{"compound": "amorphous form of InGaZnO₄", "system": "O atom (bonded to 2 Ga and 1 Zn; 2.97 Å from the defect) at interstitial H (charge -1; as H on metal; nearest metals Zn at 1.7 Å, Zn at 1.8 Å, Ga at 3.0 Å, Ga at 3.0 Å and Zn at 3.2 Å)", "method": "r2SCAN", "remark": "not checked against measurements; a learned potential made the glass; usually not the lowest form at this charge; without the cell's charged background, about 0.2 eV higher per unit of positive charge; with the core hole its sign may differ", "initial-state O 1s core-level binding energy shift relative to the O average in the defect-free film [eV]": 0.41, "initial-state oxygen 1s core-electron binding energy minus that of the same atom without the defect [eV]": -0.02}
{"compound": "a-InGaZnO (In:Ga:Zn = 1:2:1)", "system": "O atom (bonded to 2 In, 1 Ga and 1 Zn; 3.92 Å from the defect) at interstitial H (charge +1; as a hydroxyl; nearest metals Ga at 2.5 Å, Ga at 2.5 Å, In at 2.6 Å, Ga at 2.9 Å and Ga at 3.3 Å)", "method": "r2SCAN", "remark": "not checked against measurements; a learned potential made the glass; without the cell's charged background, about 0.2 eV higher per unit of positive charge; with the core hole its sign may differ", "initial-state O 1s core-level binding energy shift relative to the O average in the defect-free film [eV]": 0.15, "initial-state oxygen 1s core-electron binding energy minus that of the same atom without the defect [eV]": 0.20}
{"compound": "a-InGaZnO (In:Ga:Zn = 1:3:6)", "system": "O atom (neighbours Zn at 1.85 Å (which has 3 O), Zn at 1.90 Å (4 O), Zn at 1.94 Å (4 O); 2.64 Å from the defect) at an O vacancy holding one H (charge +1; as H on metal; the missing O was bonded to 1 In, 1 Ga and 1 Zn; nearest metals Ga at 2.0 Å, Zn at 2.3 Å, In at 2.7 Å, Zn at 3.3 Å and Zn at 3.5 Å)", "method": "r2SCAN", "remark": "not checked against measurements; a learned potential made the glass; includes a lasting rearrangement of the glass; without the cell's charged background, about 0.2 eV higher per unit of positive charge; with the core hole its sign may differ", "initial-state O 1s core-level binding energy shift relative to the O average in the defect-free film [eV]": -0.02, "initial-state oxygen 1s core-electron binding energy minus that of the same atom without the defect [eV]": 0.66}
{"compound": "a-InGaZnO (In:Ga:Zn = 10:1:1)", "system": "O atom (bonded to 3 In; 3.84 Å from the defect) at an O vacancy (charge 0; the missing O was bonded to 3 In; nearest metals In at 1.8 Å, In at 1.8 Å, In at 3.0 Å, In at 3.2 Å and In at 3.5 Å)", "method": "r2SCAN", "remark": "not checked against measurements; a learned potential made the glass; with the core hole its sign may differ", "initial-state O 1s core-level binding energy shift relative to the O average in the defect-free film [eV]": -0.37, "initial-state oxygen 1s core-electron binding energy minus that of the same atom without the defect [eV]": -0.14}
{"compound": "a-InGaZnO (In:Ga:Zn = 2:2:1)", "system": "O atom (bonded to 2 In and 1 Zn; 3.31 Å from the defect) at interstitial H (charge -1; as a hydroxyl; nearest metals Zn at 2.5 Å, In at 2.7 Å, Zn at 2.7 Å, In at 3.0 Å and Ga at 3.1 Å)", "method": "r2SCAN", "remark": "not checked against measurements; a learned potential made the glass; metals trap two of the electrons, and in HSE06 such forms are almost never as stable as charge +1; without the cell's charged background, about 0.2 eV higher per unit of positive charge; with the core hole its sign may differ", "initial-state O 1s core-level binding energy shift relative to the O average in the defect-free film [eV]": -0.32, "initial-state oxygen 1s core-electron binding energy minus that of the same atom without the defect [eV]": 0.33}
{"compound": "a-InGaZnO (In:Ga:Zn = 3:1:1)", "system": "O atom (bonded to 3 In; 3.76 Å from the defect) at interstitial H (charge +1; as a hydroxyl; nearest metals In at 2.6 Å, In at 2.7 Å, Zn at 2.9 Å, In at 2.9 Å and In at 3.1 Å)", "method": "r2SCAN", "remark": "not checked against measurements; a learned potential made the glass; without the cell's charged background, about 0.2 eV higher per unit of positive charge; with the core hole its sign may differ", "initial-state O 1s core-level binding energy shift relative to the O average in the defect-free film [eV]": -0.14, "initial-state oxygen 1s core-electron binding energy minus that of the same atom without the defect [eV]": -0.02}
{"compound": "amorphous indium zinc oxide with an atomic In:Zn ratio of 2:1", "system": "O atom (bonded to 3 In and 1 Zn; 3.76 Å from the defect) at an O vacancy (charge +2; the missing O was bonded to 3 In and 1 Zn; nearest metals In at 2.1 Å, In at 2.2 Å, Zn at 2.3 Å, In at 2.7 Å and Zn at 3.2 Å)", "method": "r2SCAN", "remark": "not checked against measurements; a learned potential made the glass; includes a lasting rearrangement of the glass; without the cell's charged background, about 0.2 eV higher per unit of positive charge; with the core hole its sign may differ", "initial-state O 1s core-level binding energy shift relative to the O average in the defect-free film [eV]": 0.33, "initial-state oxygen 1s core-electron binding energy minus that of the same atom without the defect [eV]": -0.21}
{"compound": "a-InGaZnO (In:Ga:Zn = 4:2:3)", "system": "O atom (bonded to 1 In, 1 Ga and 1 Zn; 3.23 Å from the defect) at an O vacancy holding one H (charge -1; as H on metal; the missing O was bonded to 1 In, 1 Ga and 2 Zn; nearest metals Zn at 1.6 Å, In at 2.0 Å, In at 2.2 Å, Zn at 2.3 Å and Ga at 3.0 Å)", "method": "r2SCAN", "remark": "not checked against measurements; a learned potential made the glass; it may ionize in a larger cell; metals trap two of the electrons, and in HSE06 such forms are almost never as stable as charge +1; without the cell's charged background, about 0.2 eV higher per unit of positive charge; with the core hole its sign may differ", "initial-state O 1s core-level binding energy shift relative to the O average in the defect-free film [eV]": -0.33, "initial-state oxygen 1s core-electron binding energy minus that of the same atom without the defect [eV]": 0.17}
{"compound": "amorphous indium gallium oxide with an atomic In:Ga ratio of 3:1", "system": "O atom (bonded to 2 In and 1 Ga; 3.58 Å from the defect) at interstitial H (charge -1; as a hydroxyl; nearest metals Ga at 2.4 Å, Ga at 2.5 Å, In at 2.7 Å, Ga at 2.8 Å and In at 3.0 Å)", "method": "r2SCAN", "remark": "not checked against measurements; a learned potential made the glass; it may ionize in a larger cell; metals trap two of the electrons, and in HSE06 such forms are almost never as stable as charge +1; includes a lasting rearrangement of the glass; without the cell's charged background, about 0.2 eV higher per unit of positive charge; with the core hole its sign may differ", "initial-state O 1s core-level binding energy shift relative to the O average in the defect-free film [eV]": -0.26, "initial-state oxygen 1s core-electron binding energy minus that of the same atom without the defect [eV]": -0.11}
{"compound": "a-InGaZnO (In:Ga:Zn = 5:1:3)", "system": "O atom (bonded to 3 In and 1 Zn; 2.80 Å from the defect) at an O vacancy holding one H (charge +1; as H on metal; the missing O was bonded to 3 In and 1 Zn; nearest metals In at 2.0 Å, In at 2.2 Å, Zn at 2.2 Å, In at 2.7 Å and In at 3.5 Å)", "method": "r2SCAN", "remark": "not checked against measurements; a learned potential made the glass; without the cell's charged background, about 0.2 eV higher per unit of positive charge; with the core hole its sign may differ", "initial-state O 1s core-level binding energy shift relative to the O average in the defect-free film [eV]": 0.32, "initial-state oxygen 1s core-electron binding energy minus that of the same atom without the defect [eV]": 0.24}
{"compound": "a-InGaZnO (In:Ga:Zn = 2:1:1)", "system": "O atom (bonded to 2 In, 1 Ga and 1 Zn; 3.39 Å from the defect) at interstitial H (charge +1; as a hydroxyl; nearest metals Zn at 2.5 Å, In at 2.5 Å, In at 2.6 Å, Ga at 2.7 Å and In at 3.1 Å)", "method": "r2SCAN", "remark": "not checked against measurements; a learned potential made the glass; without the cell's charged background, about 0.2 eV higher per unit of positive charge; with the core hole its sign may differ", "initial-state O 1s core-level binding energy shift relative to the O average in the defect-free film [eV]": 0.26, "initial-state oxygen 1s core-electron binding energy minus that of the same atom without the defect [eV]": 0.05}
{"compound": "a-InGaZnO (In:Ga:Zn = 3:2:1)", "system": "O atom (bonded to 1 In and 2 Ga; 3.27 Å from the defect) at an O vacancy holding one H (charge -1; as H on metal; the missing O was bonded to 2 In, 1 Ga and 1 Zn; nearest metals Ga at 2.1 Å, In at 2.1 Å, Zn at 2.4 Å, In at 2.5 Å and In at 3.6 Å)", "method": "r2SCAN", "remark": "not checked against measurements; a learned potential made the glass; metals trap two of the electrons, and in HSE06 such forms are almost never as stable as charge +1; includes a lasting rearrangement of the glass; without the cell's charged background, about 0.2 eV higher per unit of positive charge; with the core hole its sign may differ", "initial-state O 1s core-level binding energy shift relative to the O average in the defect-free film [eV]": -0.11, "initial-state oxygen 1s core-electron binding energy minus that of the same atom without the defect [eV]": -0.17}